DFT results

With CAM-B3LYP, we obtain for ordered Sn0.5Ge0.5S (Pm) a computed E_gap of 2.75 eV. Calculations on NbRh (P4/mmm) (+1.6% equibiaxial strain in (100)) with HSE06 yield a computed E_gap of 0.00 eV. In experiments on unstrained NbRh (L1_0, P4/mmm), the band gap is 0 eV (a metal, no gap). With HSE06, we obtain for Co3ZnAl2 (P4/mmm) a computed E_gap of 0.00 eV. With HSE12, we obtain for La2ZnSi (Amm2) a computed E_gap of 0.00 eV. With HSE06, we obtain for MnB2 (Cmmm) (remark: not the ground state; doubtful: it relaxed to a cell whose proportions differ from the given one's by over 8%) a computed E_gap of 0.00 eV. When MnB2 (P6/mmm) is measured, the band gap is 0 eV (a metal, no gap). With r²SCAN, we obtain for Ba2Rh2Si (R-3m) (in the Ba2Rh2Ga lattice) a computed E_gap of 0.00 eV. With HSE06, we obtain for Be3MgSeTe3 (R3m) (-0.8% axial strain in the [0001] direction) a computed E_gap of 2.27 eV. Calculations on TiGeO4 (I41/a) with HSE06 yield a computed E_gap of 4.37 eV. Calculations on Sn3STe3Se2 (P1) with HSE06+D3(BJ) yield a computed E_gap of 0.00 eV. With HSE06, we obtain for LaLuO3 (P-6m2) a computed E_gap of 3.21 eV. Experiment gives LaLuO3 (perovskite, Pnma) an optical gap of 5.6 eV. With TM, we obtain for CdBe3S3Se (Pmm2) (-1.5% uniaxial strain along [100]) a computed E_gap of 2.55 eV. With DD-r2SCANH, we obtain for Al2GaSbAs2 (P1) a computed E_gap of 1.64 eV.